a-SiO₂ (4.1 OH/nm²), H2O adsorbed on a full inhibitor layer of benzotriazole (bound by benzotriazole + OH* → C6H4N3* + H2O; 2.1 per nm²), in-plane cell area 1.45 nm² by ωB97M-V//r²SCAN+rVV10 (remark: r2SCAN+rVV10 missed its lab check on layers' densities and losses; one patch of a glass that a learned potential made; the slab has a lower form) -> molecular adsorption energy (negative if bound) -0.68 eV